First-principles data

Crystal  Symmetry  System  Method  Remark  Result
attack of the HO2⁻ anion on the Si-N bond of the silicon nitride model cluster Si(NH2)2F-N(SiH3)2 in aqueous solution, cleaving it with the O-O bond of the anion preserved  -  3 additional explicit water molecules, 1 M etchant, associative mechanism  ωB97M-V/SMD//B3LYP-D4  this method missed its lab check  electronic energy of the reactant complex relative to the separated reactants -36.7 kJ/mol; electronic energy of the first transition state relative to the separated reactants (Si-O forms and H transfer) -28.5 kJ/mol; electronic energy of the first intermediate relative to the separated reactants (adduct) -94.0 kJ/mol; electronic energy of the second transition state relative to the separated reactants (H transfer) -72.7 kJ/mol; electronic energy of the second intermediate relative to the separated reactants (adduct) -91.0 kJ/mol; electronic energy of the third transition state relative to the separated reactants (Si-O forms and 2 H transfers) -41.5 kJ/mol
Al substituting for Co at the B20 CoSi(001)/Ti-terminated TiN(111) coincidence interface  -  one solute per 1.15 nm² of interface, lattice-matched at 6:15 surface cells with a 0° twist, mismatch strain of 1.5% and -2.4% taken up by TiN  r²SCAN  not checked against measurements; an idealized interface, with no sites tried inside the TiN; r2SCAN probably overstates its magnetism; the host has moments that may be an artifact; the interface was relaxed in a higher electronic state  segregation energy from a substitutional site in bulk CoSi (negative if bound) (most stable site) -1.30 eV
ZnO  -  substitutional Ir impurity at the Zn site (Ir_Zn), charge 0, spin 3/2, about C3v symmetry, nucleus: O with 3 Zn at 1.96 to 1.97 Å and 1 Ir at 2.15 Å, 2.15 Å from the atom with the most spin, mean of 3 alike  r2SCAN on HSE06 geometries  -  quadrupole coupling eQVzz/h of ¹⁷O -1.43 MHz; net spin on the atom (in its Voronoi cell) 0.157 electrons
amorphous In-Ga-Zn oxide (In:Ga:Zn = 4:2:3)  -  O atom (bonded to 2 In, 1 Ga and 1 Zn; 2.82 Å from the defect) at an O vacancy with one H 3.4 Å away (charge -1; as H on metal; the missing O was bonded to 1 In, 1 Ga and 2 Zn; the metals nearest to the vacant site are In at 1.4 Å, In at 2.1 Å, In at 2.1 Å, Zn at 3.0 Å and Ga at 3.4 Å)  HSE06 on r2SCAN geometries  such values missed their lab check; a learned potential made the glass; metals trap two of the electrons, and in HSE06 such forms are almost never as stable as charge +1  quadrupole coupling C_Q of ¹⁷O -2.34 MHz
O vacancy with added 2 H near the interface of SiO2 on the polar faces of 4H-SiC  -  3.1 Å into the amorphous SiO2 from interface 1, the Si face (0001) of 4H-SiC against SiO2  HSE  one site in one model; not checked against measurements  binding energy (positive if bound) relative to 2 separate atoms of interstitial H 4.1 Å into the amorphous SiO2 (Fermi level at the VBM of 4H-SiC) 0.62 eV
extra B atom at an interstitial site near the amorphous Al2O3/amorphous InGa3Zn2O8 interface  -  1.4 Å into the amorphous InGa3Zn2O8 from interface 2, bonded to 4 O at charge +3, bonded to 1 Ga + 2 O at charge +1  HISS  one site in one model; one charge is only metastable; includes a wider rearrangement of the stack; not converged with the cell's size; an unsure charge correction; its depth differs with its charge; the same calculation in HSE06 missed its lab check  transition level above valence band of amorphous InGa3Zn2O8 (+3/+2) 6.17 eV
Ge(001)-(2×1), bare except at the reaction site  -  reaction SiH2CH3* → SiH(CH3)* + H* (decomposition of an adsorbed fragment; the group's H moves to a surface Ge atom that is bonded to its site, and its Si atom bonds to a surface Ge atom that is bonded to its site) at neighbouring atoms of two dimers in one row (Ge-SiH2CH3 and Ge-H), lateral cell area of 2.56 nm²  r2SCAN+rVV10  this method missed its lab check on barriers; a state with two lone dangling bonds may have a lower, spin-polarized form; the reference surface relaxed to a lower form  activation barrier 0.58 eV; reverse barrier 0.42 eV
amorphous Al2O3 bearing 7.2 fluorine atoms per square nanometer  -  Mg atom (bonded to 6 C, and to 2 F of the surface) of intact adsorbed MgCp2, θ = 0.90 nm⁻²  r2SCAN ΔSCF on r2SCAN+rVV10 geometries  not checked against measurements; one small patch, and a learned potential made the glass; the surface is metastable, as it has a lower form; partly dissociated, with a bond stretched by over 18%; a bond of the surface opens  core-level Mg 2p3/2 binding-energy shift (relative to Mg bonded to 10 C in gaseous MgCp2) 0.91 eV; initial-state part of the Mg 2p3/2 shift (relative to Mg bonded to 10 C in gaseous MgCp2) 1.40 eV; final-state (screening) part of the Mg 2p3/2 shift (relative to Mg bonded to 10 C in gaseous MgCp2) -0.49 eV
La2O3 (amorphous)  -  reaction La-O + HCl → La-Cl + H-O of one molecule with one La-O bond, at one 2.78 Å bond picked for a low transition state and for a low product, with the attacked La bonded to 7 O, and the leaving O to 4 La at angles of 83°, 103° and 163° to the bond  r2SCAN+rVV10  this method missed its lab check on reaction energies; a learned potential made the glass; other bonds change too; the search is unsure in glasses with a metal; the molecule falls apart with no barrier; counted from a lower form of the glass  reaction energy (from the free gas and the empty glass, negative if favourable) -2.88 eV
W(110) bearing 0.9 terrace F per nm²  -  etch step *WOF + *F → WOF2(g) (the W is an adatom, and takes F from the terrace), A = 1.13 nm² per surface cell  transition-state theory on r2SCAN+rVV10  not checked against measurements; a higher saddle may lie on the way; the products lie above the transition state  log10 of the rate constant of crossing the barrier in s⁻¹ (25 °C) 3.1; log10 of the rate constant of crossing the barrier in s⁻¹ (250 °C) 7.3; log10 of the rate constant of crossing the barrier in s⁻¹ (600 °C) 9.5
prereaction complex for gas-phase formation of Mo(CH3CH2O)Cl3 and HCl from MoCl4 and CH3CH2OH by protonolysis  -  S = 1  PW6B95-D3(BJ)//ωB97X-D3(BJ)  not checked against measurements  enthalpy at 298 K relative to the separated reactants -73.8 kJ/mol
wurtzite GaN  P63mc  Ca on Ga's site next to Ge on Ga's site, in its lowest form at each charge  DD-r2SCAN  not checked against measurements  lowest principal value of the elastic dipole (positive if it expands the crystal) (charge 0) 10.9 eV; middle principal value of the elastic dipole (positive if it expands the crystal) (charge 0) 13.4 eV; highest principal value of the elastic dipole (positive if it expands the crystal) (charge 0) 13.7 eV
CH2CHCH2* → CH2CHCH* + H* on Co/Si-terminated CoSi2(110)  -  -  harmonic transition-state theory on r2SCAN+rVV10//rev-vdW-DF2  the same calculation in rev-vdW-DF2 missed its lab check on barriers  log10 of the forward rate constant in s⁻¹ (200 °C) 6.8; log10 of the forward rate constant in s⁻¹ (300 °C) 7.8; log10 of the forward rate constant in s⁻¹ (400 °C) 8.5; log10 of the backward rate constant in s⁻¹ (300 °C, per site at unit coverages) 4.6
hydroxylated m-ZrO2(-111) at a bridging OH coverage of 4.5 nm⁻²  -  F atom (bonded to W; one of 3 alike) of intact adsorbed WF6, θ = 0.75 nm⁻²  r2SCAN on r2SCAN+rVV10 geometries  a bond of the surface opens  Bader charge of F (ground state) -0.56 e; range of the initial-state F 1s shifts over the like atoms (highest less lowest) 0.60 eV
AlN  -  substitutional Mo impurity at the Al site (Mo_Al), net spin moment: 4 μB for charge -1, 5 μB for charge -2  HSE  -  mass-weighted displacement ΔQ between the charge states (-1/-2) 3.23 amu^½ Å; largest displacement of an atom between the charge states (-1/-2) 0.30 Å
interstitial H near the interface of SiO2 on the polar faces of Al0.25Ga0.75N  -  3.4 Å into the Al0.25Ga0.75N from interface 1, the metal face, (0001), of Al0.25Ga0.75N against SiO2, bonded to 1 N at charge +1, bonded to 2 Al + 1 Ga at charge -1  r²SCAN  one site in one model; shallow levels aren't counted; its depth differs with its charge  stable charge with the Fermi level at the VBM of Al0.25Ga0.75N 1 e; stable charge with the Fermi level at the CBM of Al0.25Ga0.75N -1 e
In-Ga-O in the amorphous phase (In:Ga at. ratio 2:1)  -  Ga atom (bonded to 5 O; 3.96 Å from the defect) (the higher in shift of 2 such) at an O vacancy (charge +2; the missing O was bonded to 4 In; nearest metals In at 2.2 Å, In at 2.4 Å, In at 2.6 Å, In at 2.7 Å and In at 3.5 Å)  r²SCAN  not checked against measurements; a learned potential made the glass; without the cell's charged background, about 0.2 eV higher per unit of positive charge; with the core hole its sign may differ  initial-state Ga 1s binding-energy shift (relative to its element's mean in the defect-free film) 0.24 eV; initial-state Ga 1s binding-energy shift (relative to the same atom without the defect) 0.24 eV
TaB2  P6/mmm  substitutional Ge impurity at the Ta site (Ge_Ta)  r²SCAN  not checked against measurements; the ideal crystal is unstable in this method  solution energy (against bulk Ge and bulk Ta) 5.10 eV
Mo3Al  Pm-3n  Pt diffusion via vacancies, substitutional on the Mo site, paired with V_Mo  optB86b-vdW on r2SCAN geometries  not checked against measurements  solute-vacancy binding energy (positive if they attract) 0.99 eV
the aqueous cleavage of the Ge-N bond of Ge(OH)3-NHGeH3 (a cluster model of germanium oxynitride) by H2O2 (keeping its O-O bond)  -  3 further explicit waters, etchant at 1 mol/L, associative path  B3LYP-D4/C-PCM  this method missed its lab check  Gibbs energy rise at 25 °C (between the two points that set ωB97M-V's barrier) 51.2 kJ/mol
the aqueous reaction Br2 + Cd(OH)(SeH)(H2O)2 → CdBr(OH)(H2O)2 + SeHBr  -  undissociated molecules at 1 mol/L in pure water, no explicit solvent  ωB97M-V/C-PCM//B3LYP-D4  checked against only a few measurements  Gibbs energy of reaction at 25 °C -106.1 kJ/mol
ferroelectric orthorhombic HfO2  -  pair made of a substitutional Si impurity at the Hf site and a substitutional C impurity at the O site (Si_Hf–C_O), q = -2, 4-coordinate O site, point group C1  PBEsol at r2SCAN's lattice  -  mean distance from Si to 2 O neighbours (for the defect's Si) 1.710 Å; bond length C-Si (at the defect) 1.853 Å
α-cristobalite SiO2(101) slab with single (Q3) silanols at a coverage of 4.9 nm⁻²  -  O atom (in H3O2Si; bonded to O and Si) of the adsorbed product of the step O-SiH3* + H2O2 → O-SiH2(OOH)* + H2 (earlier: SiH3(NiPr2) binds at O-H and loses NiPr2 as HNiPr2), θ = 0.61 nm⁻²  r2SCAN on r2SCAN+rVV10 geometries  the product may have lower forms; less sure, as electrons probably drifted into a level that the hole pulls down  Bader charge of O (with the core hole, counting its charge) -0.41 e; adsorbate's gain of Bader electrons with the core hole (which overstates the charge transfer) 0.14
SnSSe-on-HfSe2 bilayer with the SnSSe layer ordered S-Sn-Se upward, in the intermediate stacking midway between AbC AbC and AbC BcA  -  stacking listed bottom to top, anions in uppercase, layers strained to a common in-plane lattice constant  r2SCAN+rVV10  not checked against measurements  energy relative to AbC AbC stacking 23.61 meV per unit cell; interlayer spacing between the facing atomic planes 3.210 Å; electrostatic potential step (vacuum above minus below) 258.2 mV